Calculated properties

Li1 O6 Pb2 Ru1 (P21/c), chlorine at the oxygen position (site 3 of 3), 1 of 24 replaced / DFT-PBEsol / near-Fermi-level density of states (DOS, window half-width ≈ 0.4 eV): 0.372 states/eV per atom / near-EF spin polarization: 12.89 % / total spin magnetic moment of the cell: 4.084 μ_B / maximum atom-resolved spin moment: 0.704 μ_B
Ba3 Ca1 O9 Sn2 (P-3m1) / r2SCAN+D3(BJ) / near-Fermi-level density of states (DOS, window half-width ≈ 0.4 eV): 0.815 states/eV per atom
Hf6CoGa2 (P-62m) / DFT-PBEsol / near-Fermi-level density of states (DOS, window half-width ≈ 0.4 eV): 0.981 states/eV per atom
In2 Ni1 Y6 (P-62m), tantalum at the yttrium position (14-fold site), 1 of 18 replaced / DFT (r2SCAN) / energy of substitution: 1.16 eV
(110) Co1 Mn2 Zn1 surface (P4mm), t_film = 6.0 Å / HISS (remark: doubtful: it includes the strain energy of another functional's geometry) / specific surface energy: 0.84 J/m2
Ga4 S1 Se3 (Pmc21), arsenic at the selenium position (site 3 of 3), 1 of 12 replaced / PET-OMAD-S+D3(BJ) (machine-learned potential) / energy of substitution: 1.31 eV
Ba5Ga (P4/mmm), (110) surface, 11.7 Å film / rVV10 / near-Fermi-level density of states (DOS, window half-width ≈ 0.2 eV): 1.662 states/eV per atom
Fe2Pd7 (Fmmm), (010) surface, 11.3 Å film / optPBE-vdW / net magnetization: 0.98 Bohr magnetons per atom